DFT results

With HSE06+D3(BJ), we obtain for CdI2-type TiTe2 (-2% biaxial strain in the (11-20) plane) a D(E) averaged from about 0.2 eV below to about 0.2 eV above EF of 0.306 states/eV per atom, an average electron speed at the Fermi level of 5.688 10⁵ m/s, a total energy per atom referenced to zero strain of 6.517 meV per atom and a mean in-plane normal stress in the tension-positive convention of -2.337 GPa.